DFT results

[r2SCAN] MnRhCuZn [I-4m2]: mean Bader charge (Mn) = 0.74 e, mean Bader charge (Rh) = -0.84 e, mean Bader charge (Cu) = -0.13 e, mean Bader charge (Zn) = 0.22 e
[r2SCAN+rVV10] Ni5CoSe12 [C2/m]: volume = 18.6 Å³/atom
[r2SCAN] monoclinic Ga3PdSc6 [P21/m, #11]: plasma frequency = 1.67 eV, rms Fermi velocity = 1.63 ×10⁵ m/s, resistivity times mean free path = 31.1 ×10⁻¹⁶ Ω m², lowest plasma frequency = 1.49 eV, highest plasma frequency = 1.96 eV, resistivity times mean free path along best axis = 23.1 ×10⁻¹⁶ Ω m²
[r2SCAN] orthorhombic GaBaLiO3 [Cmcm, #63]: mean electron mass = 0.56 m_e
[GW (G₀W₀@r2SCAN)] Mg4ZrN4 [P-1]: calculated band gap = 2.65 eV
[r2SCAN] monoclinic Ga2La4P [C2/m, #12]: resistivity times mean free path along worst axis = 41.4 ×10⁻¹⁶ Ω m², spin polarisation of current = 19 %
[r2SCAN] Zr3NbPd12 [P4/mmm]: mean Bader basin volume (Zr) = 12.4 Å³, mean Bader basin volume (Nb) = 13.5 Å³, mean Bader basin volume (Pd) = 16.9 Å³
[r2SCAN] tetragonal MnMo2B2 [P4/mbm, #127]: states at the Fermi level per eV per atom of its element (Mo 4d) = 0.49, states at the Fermi level per eV per atom of its element (Mn 3d) = 0.48, states at the Fermi level per eV per atom of its element (B 2p) = 0.055
[r2SCAN+rVV10] tetragonal SnCs2I2Br4 [I4/mmm, #139]: mean electron mass = 0.33 m_e
[r2SCAN+U] manganotantalite (manganese tantalate): calculated least direct gap = 2.34 eV, calculated band gap with spin-orbit coupling = 2.20 eV
[r2SCAN] tetragonal AlRh5Ca2Si2 [P4/mbm, #127]: states at the Fermi level = 0.26 per eV per atom
[r2SCAN+rVV10] triclinic C7H7N5O2S [P-1, #2]: nearest neighbours (H–N) = 1.01 Å, nearest neighbours (C–H) = 1.08 Å, nearest neighbours (N–N) = 1.12 Å, nearest neighbours (C–N) = 1.32 Å, nearest neighbours (C–C) = 1.39 Å, nearest neighbours (O–S) = 1.44 Å
[r2SCAN+U] BiCu3Mn4O12 [Im-3]: site moments (Cu) = -0.65 μB, site moments (Mn) = 2.91 μB, site moments (O) = -0.11 μB
[r2SCAN] tetragonal AlPtSr [P4/nmm, #129]: unscreened plasma energy of free electrons = 5.04 eV, least unscreened plasma energy over polarisations = 2.43 eV, lowest plasmon = 12.06 eV, plasmonic quality −ε1/ε2 at 633 nm = 0.07, sunlight absorbed by an opaque piece = 36 %, daylight through a 10 nm film = 30 %
[HSE06] orthorhombic CoAgF4 [Cmmm, #65]: calculated band gap = 2.12 eV
[r2SCAN+rVV10] monoclinic La3Si3Cl2 [C2/m, #12]: states at the Fermi level = 0.29 per eV per atom
[r2SCAN] tetragonal InZnPt6 [P4/mmm, #123]: states at the Fermi level per eV per atom of its element (Pt 5d) = 0.89, states at the Fermi level per eV per atom of its element (Zn 3d) = 0.014, states at the Fermi level per eV per atom of its element (In 5s) = 0.18, states at the Fermi level per eV per atom of its element (In 5p) = 0.11
[r2SCAN+rVV10] triclinic C16H12I2N4O2 [P-1, #2]: energy of formation = -0.01 eV/atom
[r2SCAN] rhombohedral Sn3Cu2 [R-3c, #167]: electrons per atom (filled shells, Cu 3d) = 9.7, band centre from the Fermi level (filled shells, Cu 3d) = -3.70 eV, electrons per atom (filled shells, Sn 5s) = 1.6, band centre from the Fermi level (filled shells, Sn 5s) = -6.99 eV, electrons per atom (filled shells, Sn 5p) = 2.6, band centre from the Fermi level (filled shells, Sn 5p) = -3.04 eV
[r2SCAN] tetragonal Ga2Ba4NaB8O18Br3 [P42nm, #102]: hole mass (along c) = 0.32 m_e
[r2SCAN+rVV10] orthorhombic BiIn2 [Cmcm, #63]: reflectance (450 nm) = 80 %, reflectance (550 nm) = 76 %, reflectance (633 nm) = 73 %, reflectance (650 nm) = 73 %
[HSE06] orthorhombic magnesium orthovanadate [Cmce, #64]: calculated least direct gap = 4.98 eV, calculated band gap with spin-orbit coupling = 4.96 eV; vs lab value: optical gap 3.85 eV (fundamental absorption boundary, optical absorption)
[r2SCAN] hexagonal Rh3Sb [P63/mmc, #194]: permittivity at 633 nm (ε1) = -1.7, permittivity at 633 nm (ε2) = 40
[r2SCAN+rVV10] CaCoSi [P4/nmm]: states at the Fermi level per eV per atom of its element (Ca 3d) = 0.47, states at the Fermi level per eV per atom of its element (Co 3d) = 0.44, states at the Fermi level per eV per atom of its element (Si 3p) = 0.27
[r2SCAN] monoclinic RhCuCa3O6 [C2/c, #15]: mean spins with what they induce (Cu) = 0.89 μB, mean spins with what they induce (Rh) = 0.89 μB
[r2SCAN+rVV10] tetragonal Bi2AuBa5O [P4/mmm, #123]: nearest neighbours (Ba–O) = 2.60 Å, nearest neighbours (Ba–Au) = 3.11 Å, nearest neighbours (Ba–Bi) = 3.64 Å
[r2SCAN] tetragonal Mo2Ca2SrRa3O12 [P-4m2, #115]: mean Bader basin volume (Ra) = 25.3 Å³, mean Bader basin volume (Sr) = 18.3 Å³, mean Bader basin volume (Ca) = 10.8 Å³, mean Bader basin volume (Mo) = 8.3 Å³, mean Bader basin volume (O) = 13.9 Å³
[r2SCAN+rVV10] trigonal RhHgCsCl6 [P312, #149]: electron density of states mass = 11 m_e, effective density of conduction states at 300 K = 8.7e+20 per cm³, distance to the next conduction band = 0.01 eV, hole mass = 9.0 m_e, hole density of states mass = 18 m_e, effective density of valence states at 300 K = 1.8e+21 per cm³
[r2SCAN+U] orthorhombic cobalt tetraborate [Cmcm, #63]: mean spins with what they induce (Co) = 3 μB
[r2SCAN+U] NaLiNi(PO4)F [P21/c]: effective density of valence states at 300 K = 1.5e+20 per cm³, distance to the next valence band of its spin = 0.00 eV, distance to the valence top of the other spin = 0.29 eV
[r2SCAN] tetragonal Ga6CoBa [P4/mmm, #123]: mean Bader charge (Ba) = 1.14 e, mean Bader charge (Co) = -0.32 e, mean Bader charge (Ga) = -0.14 e
[r2SCAN with spin–orbit coupling] Ce5Y2O13 [R3m]: r2SCAN gap with the coupling = 1.40 eV